Calculated properties

monoclinic O2Zr (space group P21/c), complex of Ge replacing Zr and Ge replacing Zr, ground-state configuration in each charge state
functional: DD-r2SCAN
remark: not checked against measurements
relaxation volume (charge 0): -3.9 Å³
slope of the formation energy with tensile biaxial strain in the (001) plane (charge 0): 361 meV/%
slope of the formation energy with tensile strain under uniaxial stress along [100] (charge 0): 45 meV/%

W2C (space group P-31m), O trapped at a vacancy of W, O next to 3 W and 1 C
functional: r²SCAN
remark: rough, from a coarse k-mesh
relaxation volume: 0.3 Å³

wurtzite GaN (space group P63mc), F on N's site next to Ge on Ga's site, in its lowest form at each charge
functional: HSE
remark: not checked against measurements
relaxation volume (charge +1, Fermi level at the valence band top): 5.8 Å³
relaxation volume (charge +1, Fermi level at the conduction band bottom): 11.9 Å³
slope of the formation energy with tensile biaxial strain in the (001) plane (charge +1, Fermi level at the valence band top): -160 meV/%
slope of the formation energy with tensile strain under uniaxial stress along [100] (charge +1, Fermi level at the valence band top, minimum over orientations): -75 meV/%
slope of the formation energy with tensile strain under uniaxial stress along [100] (charge +1, Fermi level at the valence band top, maximum over orientations): -13 meV/%

A-type La2O3, complex of Ge replacing La and N replacing O, ground-state configuration in each charge state
functional: DD-r2SCAN
remark: not checked against measurements
relaxation volume (charge +3, Fermi level at the valence band top): 5.3 Å³
relaxation volume (charge +3, Fermi level at the conduction band bottom): 6.7 Å³

cassiterite (O2Sn), complex of Ta replacing Sn and Zn replacing Sn, ground-state configuration in each charge state
functional: DD-r2SCAN
remark: not checked against measurements
relaxation volume (charge 0): 0.4 Å³

4H-CSi, complex of Mg replacing Si and S replacing C, ground-state configuration in each charge state
functional: HSE
remark: not checked against measurements
relaxation volume (charge 0): 15.4 Å³
slope of the formation energy with tensile biaxial strain in the (001) plane (charge 0): -489 meV/%
slope of the formation energy with tensile strain under uniaxial stress along [100] (charge 0): -193 meV/%

sinoite (N2OSi2), W at an interstitial site, most stable configuration on the diffusion path
functional: GGA-PBEsol
remark: not checked against measurements
relaxation volume (charge +2, Fermi level at the valence band top): -4.9 Å³
relaxation volume (charge +2, Fermi level at the conduction band bottom): 15.9 Å³

OZn, complex of N replacing O and Li at an interstitial site, ground-state configuration in each charge state
functional: r²SCAN
remark: not checked against measurements
relaxation volume (charge 0): 5.6 Å³
slope of the formation energy with tensile biaxial strain in the (001) plane (charge 0): -48 meV/%
slope of the formation energy with tensile strain under uniaxial stress along [100] (charge 0, minimum over orientations): -15 meV/%
slope of the formation energy with tensile strain under uniaxial stress along [100] (charge 0, maximum over orientations): -9 meV/%

Nb2N (space group P-31m), interstitial F, most stable site, F next to 4 Nb and 3 N
functional: r²SCAN
remark: rough, from a coarse k-mesh
relaxation volume: 8.3 Å³

Al2Ca (space group Fd-3m), complex of N at an interstitial site and a vacant Ca site
functional: r²SCAN
remark: a host atom left its site as it relaxed
relaxation volume (192-site supercell): -1.3 Å³
distance from the defect atom to the nearest Al atom: 1.91 Å
distance from the N defect atom to the center of the vacant site: 2.05 Å
Bader charge of the N defect atom: -2.54 e

wurtzite AlN (space group P63mc), Hf on Al's site next to Li on Al's site, in its lowest form at each charge
functional: DD-r2SCAN
remark: not checked against measurements
relaxation volume (charge -1, Fermi level at the valence band top): 9.7 Å³
relaxation volume (charge -1, Fermi level at the conduction band bottom): 2.7 Å³
slope of the formation energy with tensile biaxial strain in the (001) plane (charge -1, Fermi level at the valence band top): -456 meV/%
slope of the formation energy with tensile strain under uniaxial stress along [100] (charge -1, Fermi level at the valence band top, minimum over orientations): -175 meV/%
slope of the formation energy with tensile strain under uniaxial stress along [100] (charge -1, Fermi level at the valence band top, maximum over orientations): -156 meV/%

GaP, Hg replacing Ga, ground-state configuration in each charge state
functional: r²SCAN
remark: not checked against measurements
relaxation volume (charge 0): 8.5 Å³
slope of the formation energy with tensile biaxial strain in the (001) plane (charge 0): -53 meV/%
slope of the formation energy with tensile strain under uniaxial stress along [110] (charge 0, minimum over orientations): -49 meV/%
slope of the formation energy with tensile strain under uniaxial stress along [110] (charge 0, maximum over orientations): -3 meV/%